At the DFT-HSE06 level, a (110) slab of MoPt2Ag [P4/mmm] (d_slab = 3.9 Å) (remark: doubtful: it includes the strain energy of another functional's geometry) shows an E_surf of 2.0 J/m2.